According to transition-state theory on RPBE, a single W adatom on Al(111) (remark: the same calculation in r2SCAN+rVV10 missed its lab check on barriers; functionals disagree on its spin; the prefactor is assumed, and may be tenfold off; only a scale, as the barrier is under 3 kT) has a Γex per path for adatom exchange with a surface atom at 25 °C of 3.4e+11 s⁻¹, a Γex per path for adatom exchange with a surface atom at 100 °C of 7.5e+11 s⁻¹, a Γex per path for adatom exchange with a surface atom at 250 °C of 2.1e+12 s⁻¹ and a Γex per path for adatom exchange with a surface atom at 400 °C of 3.8e+12 s⁻¹.
According to a collision-limit estimate on ωB97M(2)//PBE0-D3(BJ), the gas-phase reaction ReCl6 → ReCl5 + Cl (remark: not checked against measurements; spin-orbit coupling is treated only roughly) has an upper-bound log10 k(p→∞) at 200 °C, with k in s⁻¹ of 3.6, an upper-bound log10 k(p→∞) at 300 °C, with k in s⁻¹ of 6.0 and an upper-bound log10 k(p→∞) at 400 °C, with k in s⁻¹ of 7.6.
At the r2SCAN+rVV10 level, Ta3 cluster adsorbed on clean GaAs(110) (minimum-energy geometry found, adsorbate–surface reaction allowed) (remark: may include a change of the surface itself; it reacts with the surface, and a lower structure may well be missing) shows a minimum Ta-Ta interatomic distance in the cluster of 2.99 angstrom, a d_min to surface As of 2.50 angstrom, a net Bader charge of the cluster of 3.72 e, a total Hirshfeld spin moment of the cluster of 0.7 μB and an adhesion energy relative to the free cluster frozen in its supported geometry (positive = bound) of 15.75 eV.
According to DFT-r2SCAN, a Ga atom (bonded to 4 O; 2.90 Å from the defect) at an O vacancy holding two H (charge +2; as one H on metal and a hydroxyl; the missing O was bonded to 3 Ga; nearest metals Ga at 1.8 Å, Ga at 1.9 Å, Ga at 2.2 Å, Ga at 2.8 Å and Ga at 2.9 Å) in amorphous Ga2O3 (a-Ga2O3) (remark: such values missed their lab check; a learned potential made the glass) has a ⁷¹Ga QCC (C_Q) of 26.6 MHz and a ηQ of 0.48.
According to r2SCAN-D4//ωB97X-D3(BJ), the gas-phase dissociative electron attachment e⁻ + AlCl2(NHtBu) → AlCl(NHtBu) + Cl⁻ (remark: not checked against measurements) has a thermodynamic threshold energy at 0 K of 1.39 eV.
According to scalar-relativistic r2SCAN, an isolated neutral Ta–Pt atom pair (screened-to-unscreened ratio of the internuclear potential, for the lowest state found) (remark: not checked against measurements) has a screening function φ(1 Å) of 0.00352.
According to DFT-r2SCAN, hydrogen at an interstitial site near the junction of orthorhombic-phase Hf0.5Zr0.5O2(100) and amorphous SiO2 (host a-SiO2, depth from interface 2: 2.7 Å, bonded neighbors: 1 O at q = +1, 1 Si and 1 Zr at q = -1) (remark: one site in one model; its depth differs with its charge; the same calculation in HSE06 missed its lab check) has a U_eff = E(q+1) + E(q−1) − 2E(q) at q = 0 of -4.31 eV.
At the HSE06-D3(BJ)//r2SCAN+rVV10 with a CCSD(T) cluster correction level, the etch step (*Si)3Si(CH3) + H2O(g) + H2O(g) → (*Si)3Si(OH) + CH4(g) + H2O(g) (H2O replacing CH3, with a second H2O as the proton's relay) on Si(111) surface with each topmost Si atom capped by a single CH3 (periodic slab with a lateral area of 1.15 nm²) (remark: r2SCAN+rVV10 missed its lab check on barriers) shows an activation energy from the adsorbed state of 3.71 eV, an E(TS) − E(separated reactants) of 3.30 eV and a ΔE‡_rev (adsorbed products → TS) of 4.53 eV.
According to r2SCAN+rVV10, an isolated Ir adatom on Cu(110) under 3% biaxial tensile strain (remark: this method missed its lab check on metal adatoms; the adatom is metastable, as it's lower once it enters or rearranges the surface) has a ΔE_ads from the free atom (negative = exothermic) of -5.571 eV.
At the DFT-r2SCAN level, interstitial H in amorphous Ga-Zn oxide (Ga:Zn = 1:2) (156-atom sample no. 7) (remark: a learned potential made the glass; not checked against measurements) shows a site-averaged energy over all O sites above the lowest-energy form found, q = +1 of 0.97 eV and a standard deviation of the energy distribution over all O sites, +1 charge state of 0.39 eV.
According to ωB97M-V//r2SCAN+rVV10, the reaction [C4H9O3P]H* + HfCl4 → [C4H9O3P]HfCl3* + HCl at a full inhibitor layer of butylphosphonic acid (bound by BuPO3H2 + OH* → PC4H10O3* + H2O; 4.7 per nm²) on amorphous Ta2O5 surface bearing 4.7 OH groups per nm² (lateral cell area: 1.27 nm²) (remark: not checked against measurements; one patch of a glass that a learned potential made; the slab has a lower form) has an apparent barrier (transition state vs. separated reactants) of 0.12 eV, an activation barrier from the adsorbed state of 0.69 eV and an energy of the separated products relative to the separated reactants of -0.43 eV.
According to CCSD(T)//ωB97X-D3(BJ), the gas-phase dissociative electron attachment e⁻ + TeMe(NHMe) → Te(NHMe)⁻ + CH3 (remark: not checked against measurements) has a thermodynamic threshold energy at 0 K of 0.52 eV.